Calculated properties

crystal & space group & case & method & remark & result & measured \\
\hline
ordered Mg₀.₇₅Hg₀.₂₅S & P4̄3m, #215 & - & HSE06 & - & theoretical electronic band gap 3.0 eV & - \\
AgInTe2 & I-42d & - & r2SCAN+rVV10 & - & formation energy per atom -0.3 eV/atom & formation enthalpy -123 kJ/mol \\
Ni₃MgC & Pm3̄m, #221 & - & r2SCAN & - & theoretical electronic band gap 0.0 eV & band gap 0 eV (perovskite, a metal, no gap) \\
Hf2TiO6 & P21/c & - & r2SCAN0 & - & magnetic moment per atom 0.0 Bohr magnetons per atom & - \\
TiSc₂N₃ & C2/m, #12 & (131) face & r2SCAN & - & γ_surf 1.4 J m-2 & - \\
Ni₂FeTi₃P₆O₂₄ & R3, #146 & - & r2SCAN+U & - & G 58 GPa; Young's modulus E 153 GPa & - \\
NdLiCl₄ & I4₁/a, #88 & - & r2SCAN+rVV10 & 4f moments left out & magnetic moment per atom 0.0 Bohr magnetons per atom & - \\
Mo₄W₃ & I4/mmm, #139 & - & r2SCAN & - & formation energy per atom 0.0 eV/atom & - \\